Simulation summary

La3Fe2AlO9 (Cmmm)
functional: LAK
magnetic moment: 0.65 μB per atom

BeCo2O3 (Imm2)
functional: WC
magnetic moment: 0.00 μB per atom

Mn2AsCl (P4mm)
functional: TPSS
magnetic moment: 0.00 μB per atom

Fe2N (P-31m)
functional: PBE
magnetic moment: 1.04 μB per atom
experiment: Fe2N (ζ, Pbcn): saturation moment per atom = 0.033 μB

Mn4V3PbO12 (R-3)
functional: r2SCAN
magnetic moment: 1.05 μB per atom

LaCeBr6 (P-6), -1.5% uniaxial deformation along [0001]
functional: PBE
magnetic moment: 0.12 μB per atom

Ru2Co (P-3m1), on the lattice of Ru2Pt
functional: PBEsol
magnetic moment: 0.54 μB per atom

CuCrTe2 (P-3m1)
functional: rSCAN
magnetic moment: 0.77 μB per atom

AuCrS2 (R-3m)
functional: LDA
magnetic moment: 0.00 μB per atom

Mo3CrN4 (C2/m), under 5 GPa
functional: HSEsol
magnetic moment: 0.00 μB per atom

La3ScMn2O8 (P4mm)
functional: r2SCAN
magnetic moment: 0.64 μB per atom

Mn3NiCu2Al6 (P2/m), under 6 GPa
functional: SCAN
magnetic moment: 0.61 μB per atom

TiVO4 (Pc), +1.5% uniaxial strain along [001], other dimensions held
functional: PBE
magnetic moment: 0.17 μB per atom

Ni2SiO4 (Fd-3m), -2.4% biaxial strain in the (111) plane
functional: PBEsol
magnetic moment: 0.57 μB per atom

Co4Ti3Al (Im-3m)
functional: PBEsol
magnetic moment: 0.26 μB per atom

HgMnS2 (P3m1)
functional: PBEsol
magnetic moment: 1.25 μB per atom